Computed values

[PBEsol on HSE06 geometries] 4H-silicon carbide (P6₃mc), defect pair of aluminum replacing silicon and beryllium replacing silicon, 4H polytype, charge 0, spin 1/2, on the hexagonal site of Si and the quasi-cubic site of Si, about Cs symmetry, nucleus: Si with 4 C at 1.87 to 1.90 Å, 1.87 Å from the atom with the most spin, mean of 2 alike, the higher in isotropic coupling's size of 2 such (remark: the ground state is unsure; a mean over unlike nuclei or directions; may be spin-contaminated): spin density integrated over the atom's Voronoi cell = 0.003 electrons
[DD-PBE0 on HSE06 geometries] ordered Hf₀.₅Zr₀.₅O₂ (Pc), defect pair of gallium replacing hafnium and titanium replacing hafnium, polar orthorhombic phase, Hf and Zr in alternate (001) planes, charge 0, spin 1/2, about C1 symmetry, nucleus: Hf with 7 O at 2.10 to 2.28 Å, 3.5 Å from the atom with the most spin (remark: a lower, rearranged state exists): spin density integrated over the atom's Voronoi cell = -0.003 electrons
[PBEsol on HSE06 geometries] Si (silicon), defect pair of a tin substitutional and the chromium interstitial, charge +1, spin 5/2, about C2v symmetry, nucleus: Sn with 4 Si at 2.52 to 2.61 Å and 1 Cr at 2.84 Å, part of the defect, 2.84 Å from the atom with the most spin: spin density integrated over the atom's Voronoi cell = 0.068 electrons
[PBEsol on HSE06 geometries] monoclinic hafnium oxide, defect pair of nitrogen replacing oxygen and niobium replacing hafnium, charge -1, spin 1/2, on the O site with 4 Hf at a mean 2.20 Å, about C1 symmetry, nucleus: Hf with 6 O at 2.06 to 2.25 Å and 1 N at 2.12 Å, 3.34 Å from the atom with the most spin, mean of 2 alike: spin density integrated over the atom's Voronoi cell = 0.012 electrons